Computed values

compound	symmetry	method	remark	mixing enthalpy with respect to P4/nmm TiAg$_2$ and P4/nmm TiAu$_2$ [meV atom⁻¹]
Ti2AgAu3	Imma	GGA-PBEsol	doubtful: the cell and its end members may not have kept one structure	-52.65